Calculated properties

compound, symmetry, system, functional, remark, magnetization M [μB per atom]
Ta-V-Fe compound Ta4VFe5, "P4/mmm, no. 123", -, r²SCAN+rVV10, doubtful, 0.5
BiVF6, R-3, -, LDA+U, -, 0.2
KMnF2Cl2, P4/mmm, -, GGA-PBEsol, -, 0.7
lithium osmium iodide LiOsI6, "R-3m, no. 166", P = 1 GPa, MGGAC, "doubtful: the cells may be in different spin or electronic states, so their differences needn't come from the stated change", 0.4
Sr2NiWO6, I4/m, -, vdW-DF-cx, -, 0.2
lithium iron iodide LiFeI4, "P2/m, no. 10", ferromagnetically ordered, HSE, -, 0.8
Ta-Nb-Mo-Co compound TaNb2MoCo8, "P3m1, no. 156", -, HSE, -, 1.6
Co4P6N12O, I-43m, -, r²SCAN, not the ground state, 0.5
CuGeF6, "R-3, no. 148", with the lattice vectors of CuSiF6, GGA-PBEsol, -, 0.1
NiWO4, P2/c, spins up-up-down-down, GGA-PBEsol, -, 0.0
Mn-Pd-Ag compound MnPd2Ag, "P4/mmm, no. 123", P = 16 GPa, GGA-PBEsol, -, 1.1
Fe-Co-In compound Fe2Co3In, "C2/m, no. 12", -, BLYP, -, 1.6
Ta-Ru-Co compound Ta2RuCo, "P4/mmm, no. 123", -, GGA-PBEsol, -, 0.0
Co-Ni-Al compound CoNi2Al, "P4/mmm, no. 123", -, PBEsol+SOC, -, 0.4
MgRh2CoC, P4/mmm, -, LDA+SOC, -, 0.1
Ta-V-Fe compound Ta6VFe, "Pmmm, no. 47", -, GGA-PBEsol, -, 0.0
CmSe2, "Fm-3m, no. 225", -, PBEsol+U+SOC, -, 2.1
magnesium iron oxide MgFe3O4, "Pm-3m, no. 221", parallel (FM) spin order, GGA-PBEsol, -, 1.5
WCr2PtC, P4/mmm, +0.5% biaxial strain in the (001) plane, GGA-PBEsol, -, 0.0
Er-Tl compound ErTl3, "Pm-3m, no. 221", -, GGA-PBEsol, not the ground state, 0.6
barium calcium manganese arsenide BaCaMn4As4, "Pm, no. 6", -, r²SCAN, -, 0.0
Gd-Pd-In compound Gd2Pd6In, "P-3m1, no. 164", -, GGA-PBEsol, -, 1.6
vanadium tin oxide VSnO2, "R-3m, no. 166", -, mBEEF, -, 0.5
chromium palladium telluride Cr2PdTe6, "P-31m, no. 162", +1% uniaxial deformation along [11-20], r²SCAN+rVV10, -, 0.6